Simulation summary

Q: What does PBEsol give for tetragonal K2CuAuI6 (space group I4/mmm)?
A: The average volume per atom is 36.8 Å^3/atom.

Task: estimate the r2SCAN result for monoclinic Sr2CaGa2As4 (space group C2/m) (-1.2% (001) biaxial strain).
Answer: distance from calcium to the furthest atom in its first coordination sphere 3.330 Å and perpendicular strain ε_⊥ along the (001) normal 0.719 %

Task: estimate the r2SCAN result for tetragonal ordered CdSe0.5Te0.5 (space group P-4m2) (under uniaxial strain of +1% in the [100] direction).
Answer: hole eff. mass (directional harmonic avg.) 0.218 mₑ, E(ε) − E(0) 0.343 meV atom⁻¹ and stress along the uniaxial loading direction (positive for tension) 0.411 GPa

Task: estimate the r2SCAN result for monoclinic MoAs2 (space group C2/m) (+1.2% (001) biaxial strain).
Answer: average DOS within approximately ±0.2 eV of the Fermi level 0.367 states/eV per atom, E(ε) − E(0) 4.217 meV atom⁻¹ and ⟨σ_∥⟩ (tension positive) 3.229 GPa

Task: estimate the WC result for SrCd2N2 (space group P-3m1).
Answer: E_f -0.34 eV/atom

Q: What does PBEsol give for Mg3Cd2Zn3O8 (space group Cm) (at 12 GPa)?
A: The calculated smallest valence-to-conduction band gap at the same k-point is 0.599 eV.

Task: estimate the PBEsol+SOC result for orthorhombic Co2Au5Si (space group Pbam).
Answer: average DOS within approximately ±0.4 eV of the Fermi level 0.758 states/eV per atom, max. atomic spin moment m_s 0.984 Bohr magnetons and largest orbital moment magnitude on any atom 0.050 Bohr magnetons

Task: estimate the HSE06+D3(BJ) result for triclinic C7H5NS5 (space group P-1) (under uniaxial strain of -1.5% in the [100] direction).
Answer: calculated band-gap energy 1.71 eV

Task: estimate the HSE06 result for orthorhombic BaCu2TiS4 (space group I222) (at 3 GPa).
Answer: calculated band-gap energy 1.45 eV

Q: What does PBEsol+SOC give for UFe4Si4 (space group I4/m) (+1.2% biaxial strain in the (001) plane) (remark: not the ground state)?
A: The average DOS within approximately ±0.2 eV of the Fermi level is 1.269 states/eV per atom, the max. atomic spin moment m_s is 1.279 Bohr magnetons and the largest orbital moment magnitude on any atom is 1.244 Bohr magnetons.

Q: What does HSE06 give for monoclinic Fe3Au8 (space group C2/m)?
A: The average volume per atom is 16.7 Å^3/atom.

Q: What does HSE06 give for Cd6Se5S (space group P-62m)?
A: The calculated band-gap energy is 0.85 eV.

Q: What does r2SCAN give for cubic Rb2InBiI6 (space group Fm-3m)?
A: The E_f is -1.13 eV/atom.

Q: What does PBEsol give for trigonal K2AlF6 (space group P-3m1) (at 15 GPa)?
A: The average volume per atom is 10.9 Å^3/atom.

Q: What does WC give for tetragonal Sc5SiTe4 (space group I4/m)?
A: The calculated band-gap energy is 0.00 eV.

Q: What does r2SCAN give for monoclinic LiSc2OsO6 (space group P2_1/c) (+1% (001) biaxial strain)?
A: The magnetic moment per atom is 0.30 μ_B/atom.